{"formula": "InGaZnO4 in a low-density amorphous state at 5.24 g/cm³", "case": "Zn atom (bonded to 4 O; 3.10 Å from the defect) at an O vacancy holding two H (charge +2; as one H on metal and a hydroxyl; the missing O was bonded to 2 Ga and 1 Zn; nearest metals Ga at 1.8 Å, Zn at 2.0 Å, Ga at 2.7 Å, Zn at 3.1 Å and Zn at 3.6 Å)", "xc": "HSE06 on r²SCAN geometries", "remark": "such values missed their lab check; a learned potential made the glass", "⁶⁷Zn NMR quadrupolar coupling parameter C_Q [MHz]": 39.4}
{"formula": "amorphous In-Ga-Zn oxide (In:Ga:Zn = 3:1:2)", "case": "Zn atom (bonded to 4 O; 3.83 Å from the defect) at an O vacancy holding two H (charge 0; as two H on metals; the missing O was bonded to 1 In, 1 Ga and 2 Zn; nearest metals Zn at 1.9 Å, Ga at 1.9 Å, Zn at 2.2 Å, In at 2.8 Å and Ga at 3.4 Å)", "xc": "LAK on r²SCAN geometries", "remark": "such values missed their lab check; a learned potential made the glass", "⁶⁷Zn NMR quadrupolar coupling parameter C_Q [MHz]": 26.3}
{"formula": "amorphous indium-zinc oxide (1:1 In:Zn)", "case": "Zn atom (neighbours O at 1.96, 1.97, 2.03, 2.09 and 2.35 Å; nearest metal Zn at 2.95 Å; 2.41 Å from the defect) at interstitial H (charge +1; as a hydroxyl; nearest metals Zn at 2.2 Å, Zn at 2.4 Å, Zn at 2.5 Å, In at 2.6 Å and In at 2.7 Å)", "xc": "HSE06 on r²SCAN geometries", "remark": "such values missed their lab check; a learned potential made the glass; includes a lasting rearrangement of the glass", "⁶⁷Zn NMR quadrupolar coupling parameter C_Q [MHz]": 25.1, "quadrupole asymmetry parameter η": 0.38}
{"formula": "amorphous InGaZnO_x (In/Ga/Zn molar ratio 5/1/6)", "case": "Zn atom (bonded to 4 O; 3.82 Å from the defect) at interstitial H (charge -1; as H on metal; nearest metals Zn at 1.6 Å, In at 2.0 Å, Zn at 3.0 Å, Ga at 3.1 Å and Zn at 3.2 Å)", "xc": "LAK on r²SCAN geometries", "remark": "such values missed their lab check; a learned potential made the glass; usually not the lowest form at this charge; the sign means little, as η is near 1", "⁶⁷Zn NMR quadrupolar coupling parameter C_Q [MHz]": 12.4}
{"formula": "amorphous InGaZnO_x (In/Ga/Zn molar ratio 5/1/3)", "case": "Zn atom (bonded to 4 O at 1.90 to 2.47 Å), sample 2, generated by quenching, no defect introduced", "xc": "LAK on r²SCAN geometries", "remark": "such values missed their lab check; a learned potential made the glass", "⁶⁷Zn NMR quadrupolar coupling parameter C_Q [MHz]": 41.6}
{"formula": "amorphous InGaZnO_x (In/Ga/Zn molar ratio 1/3/2)", "case": "Zn atom (bonded to 4 O; 2.79 Å from the defect) at interstitial H (charge +1; as a hydroxyl; nearest metals Zn at 2.5 Å, In at 2.7 Å, Zn at 2.8 Å, Ga at 3.0 Å and Zn at 3.0 Å)", "xc": "LAK on r²SCAN geometries", "remark": "such values missed their lab check; a learned potential made the glass", "⁶⁷Zn NMR quadrupolar coupling parameter C_Q [MHz]": -22.3}
{"formula": "amorphous In-Ga-Zn oxide (In:Ga:Zn = 1:1:4)", "case": "Zn atom (bonded to 4 O; 3.97 Å from the defect) at an O vacancy holding two H (charge 0; as two H on metals; the missing O was bonded to 4 Zn; nearest metals Zn at 1.9 Å, Zn at 2.0 Å, Zn at 2.1 Å, Zn at 2.1 Å and Zn at 3.7 Å)", "xc": "HSE06 on r²SCAN geometries", "remark": "such values missed their lab check; a learned potential made the glass; includes a lasting rearrangement of the glass", "⁶⁷Zn NMR quadrupolar coupling parameter C_Q [MHz]": 25.8}
{"formula": "amorphous indium-zinc oxide (1:5 In:Zn)", "case": "Zn atom (bonded to 4 O; 3.83 Å from the defect) at an O vacancy (charge +2; the missing O was bonded to 4 Zn; nearest metals Zn at 1.9 Å, Zn at 2.0 Å, Zn at 2.1 Å, Zn at 2.5 Å and Zn at 2.9 Å)", "xc": "HSE06 on r²SCAN geometries", "remark": "such values missed their lab check; a learned potential made the glass", "⁶⁷Zn NMR quadrupolar coupling parameter C_Q [MHz]": -18.3}
{"formula": "amorphous InGaZnO_x (In/Ga/Zn molar ratio 4/1/1)", "case": "Zn atom (bonded to 4 O; 2.68 Å from the defect) at interstitial H (charge -1; as a hydroxyl; nearest metals Ga at 2.5 Å, Zn at 2.7 Å, In at 2.7 Å, Zn at 3.1 Å and In at 3.2 Å)", "xc": "LAK on r²SCAN geometries", "remark": "such values missed their lab check; a learned potential made the glass; it may ionize in a larger cell; metals trap two of the electrons, and in HSE06 such forms are almost never as stable as charge +1", "⁶⁷Zn NMR quadrupolar coupling parameter C_Q [MHz]": -29.1}
{"formula": "amorphous InGaZnO_x (In/Ga/Zn molar ratio 1/1/2)", "case": "Zn atom (bonded to 5 O at 1.93 to 2.32 Å), sample 6, generated by quenching, no defect introduced", "xc": "DFT-r2SCAN", "remark": "such values missed their lab check; a learned potential made the glass", "⁶⁷Zn NMR quadrupolar coupling parameter C_Q [MHz]": -23.1, "quadrupole asymmetry parameter η": 0.50}
{"formula": "amorphous InGaZnO_x (In/Ga/Zn molar ratio 4/2/3)", "case": "Zn atom (bonded to 5 O; 2.26 Å from the defect) at interstitial H (charge +1; as a hydroxyl; nearest metals Zn at 2.3 Å, Zn at 2.4 Å, Zn at 2.4 Å, In at 2.5 Å and Ga at 3.0 Å)", "xc": "LAK on r²SCAN geometries", "remark": "such values missed their lab check; a learned potential made the glass", "⁶⁷Zn NMR quadrupolar coupling parameter C_Q [MHz]": 10.2}
{"formula": "amorphous indium-zinc oxide (1:3 In:Zn)", "case": "Zn atom (with a share of the trapped electrons; neighbours O at 1.95, 2.04 and 2.11 Å; nearest metal Zn at 2.48 Å; 1.89 Å from the defect) at an O vacancy holding one H (charge -1; as H on metal; the missing O was bonded to 1 In and 3 Zn; nearest metals Zn at 1.9 Å, Zn at 2.0 Å, Zn at 2.1 Å, In at 2.1 Å and Zn at 3.0 Å)", "xc": "LAK on r²SCAN geometries", "remark": "such values missed their lab check; a learned potential made the glass; it may ionize in a larger cell; metals trap two of the electrons, and in HSE06 such forms are almost never as stable as charge +1", "⁶⁷Zn NMR quadrupolar coupling parameter C_Q [MHz]": 15.2, "quadrupole asymmetry parameter η": 0.75}
{"formula": "amorphous In-Ga-Zn oxide (In:Ga:Zn = 1:3:6)", "case": "Zn atom (bonded to 4 O; 2.37 Å from the defect) at an O vacancy holding one H (charge -1; as H on metal; the missing O was bonded to 1 In, 2 Ga and 1 Zn; nearest metals Ga at 1.7 Å, Ga at 1.7 Å, Zn at 1.9 Å, In at 2.6 Å and Ga at 3.2 Å)", "xc": "HSE06 on r²SCAN geometries", "remark": "such values missed their lab check; a learned potential made the glass; metals trap two of the electrons, and in HSE06 such forms are almost never as stable as charge +1", "⁶⁷Zn NMR quadrupolar coupling parameter C_Q [MHz]": 37.0}